DFT results

CsTl2SbBr6 in R3 by r2SCAN shifted to the HSE06 gap with spin–orbit coupling -> lowest photon energy with direct absorption coefficient α_dir ≥ 1 μm⁻¹ 3.21 eV, computed absorption threshold measured from the band-gap energy 0.04 eV, lowest photon energy with direct absorption coefficient α_dir ≥ 10 μm⁻¹ 3.40 eV, α at 589 nm (direct transitions only) 0.00 per μm, photovoltaic efficiency limit of a 0.5 μm film from direct optical transitions 2.7 %
CsKTl2F4 in P2/m by r2SCAN shifted to the HSE06 gap -> lowest photon energy with direct absorption coefficient α_dir ≥ 1 μm⁻¹ 4.22 eV, computed absorption threshold measured from the band-gap energy 0.17 eV, lowest photon energy with direct absorption coefficient α_dir ≥ 10 μm⁻¹ 4.87 eV, α at 589 nm (direct transitions only) 0.00 per μm, photovoltaic efficiency limit of a 0.5 μm film from direct optical transitions 0.0 %
ilmenite-type NaNbO3 in R-3 by r2SCAN shifted to the HSE06 gap -> lowest photon energy with direct absorption coefficient α_dir ≥ 1 μm⁻¹ 5.70 eV, computed absorption threshold measured from the band-gap energy 0.04 eV, lowest photon energy with direct absorption coefficient α_dir ≥ 10 μm⁻¹ 5.94 eV, α at 589 nm (direct transitions only) 0.00 per μm, photovoltaic efficiency limit of a 0.5 μm film from direct optical transitions 0.0 %
Cs2RbSn2F7 in C2/m by r2SCAN shifted to the HSE06 gap -> lowest photon energy with direct absorption coefficient α_dir ≥ 1 μm⁻¹ 4.43 eV, computed absorption threshold measured from the band-gap energy 0.19 eV, lowest photon energy with direct absorption coefficient α_dir ≥ 10 μm⁻¹ 4.88 eV, α at 589 nm (direct transitions only) 0.00 per μm, photovoltaic efficiency limit of a 0.5 μm film from direct optical transitions 0.0 %
Cl4 Mn1 Tl2 in P2₁/m, no. 11 by r2SCAN+U+rVV10 shifted to the HSE06 gap -> lowest photon energy with direct absorption coefficient α_dir ≥ 1 μm⁻¹ 4.54 eV, computed absorption threshold measured from the band-gap energy 0.20 eV, lowest photon energy with direct absorption coefficient α_dir ≥ 10 μm⁻¹ 4.89 eV, α at 589 nm (direct transitions only) 0.00 per μm, photovoltaic efficiency limit of a 0.5 μm film from direct optical transitions 0.0 %
Ba2 S4 Th1 in Pbam, no. 55 by r2SCAN+rVV10 shifted to the HSE06 gap -> lowest photon energy with direct absorption coefficient α_dir ≥ 1 μm⁻¹ 3.79 eV, computed absorption threshold measured from the band-gap energy 0.41 eV, lowest photon energy with direct absorption coefficient α_dir ≥ 10 μm⁻¹ 4.28 eV, α at 589 nm (direct transitions only) 0.00 per μm, photovoltaic efficiency limit of a 0.5 μm film from direct optical transitions 0.5 %
ammonium polyphosphate form II (NH₄PO₃) by r2SCAN+rVV10 shifted to the HSE06 gap -> lowest photon energy with direct absorption coefficient α_dir ≥ 1 μm⁻¹ 7.91 eV, computed absorption threshold measured from the band-gap energy 0.53 eV, lowest photon energy with direct absorption coefficient α_dir ≥ 10 μm⁻¹ 9.04 eV, α at 589 nm (direct transitions only) 0.00 per μm, photovoltaic efficiency limit of a 0.5 μm film from direct optical transitions 0.0 %
Cs2BaSnO4 in I-4 by r2SCAN+rVV10 shifted to the HSE06 gap -> lowest photon energy with direct absorption coefficient α_dir ≥ 1 μm⁻¹ 4.67 eV, computed absorption threshold measured from the band-gap energy 0.45 eV, lowest photon energy with direct absorption coefficient α_dir ≥ 10 μm⁻¹ 5.23 eV, α at 589 nm (direct transitions only) 0.00 per μm, photovoltaic efficiency limit of a 0.5 μm film from direct optical transitions 0.0 %